DFT results

r2SCAN ΔSCF on r2SCAN+rVV10 geometries gives an S atom (bonded to O of the surface; accepting 2 H bonds from O) of adsorbed atomic S on (101)-oriented α-cristobalite SiO2 with surface concentrations of 2.4 × 10¹⁴ OSi(CH3)3/cm² and 2.4 × 10¹⁴ OH/cm² (coverage 0.61 per nm²) (remark: not checked against measurements; one of several forms of this termination; at best metastable, as a reacted form is lower) an initial-state contribution to the sulfur 2p3/2 chemical shift from sulfur with 2 bonded hydrogen neighbours in H2S vapour of -0.45 eV.
r2SCAN ΔSCF on r2SCAN+rVV10 geometries predicts that an S atom (in ClOS; bonded to O and Cl, and to O of the surface) of reacted SOCl2 (split into ClOS (on Hf and O) and Cl (on Hf)) on clean (-111) face of HfO2 in the monoclinic phase (coverage 0.76 per nm²) (remark: not checked against measurements; other products may be lower) has an initial-state contribution to the S 2p3/2 core-level shift relative to S bonded to O and 2 Cl in gaseous SOCl2 of 0.24 eV.